At the ωB97M-V//r2SCAN+rVV10 level, the reaction [C3H4F3S]* + HfCl4 → Cl* + [C3H4F3S]HfCl3 at a full inhibitor layer of CF3C2H4SH (bound by CF3C2H4SH + OH* → C3H4SF3* + H2O; 3.3 per nm²) on amorphous HfO2 film surface with an areal OH density of 6.7/nm² (slab cell with a surface area of 1.19 nm²) (remark: not checked against measurements; in the adsorbed product the ligand only bridges to the surface; one patch of a glass that a learned potential made) shows a ΔE, separated reactants → adsorbed products of -1.28 eV.